* ordered Ba<sub>0.5</sub>Sr<sub>0.5</sub>MgTaN<sub>3</sub> (space group P2<sub>1</sub>/m, No. 11): HSE06 hybrid DFT calculated band gap E<sub>g</sub> 2.7 eV
* ordered Ga<sub>0.5</sub>Al<sub>0.5</sub>N (space group Pna2<sub>1</sub>, No. 33), interstitial H atom (H<sub>i</sub>): r2SCAN meta-GGA (remark: in a cell of 32 atoms) binding energy of a single interstitial H atom -2.85 eV, relaxation volume of one H interstitial 8.5 Å3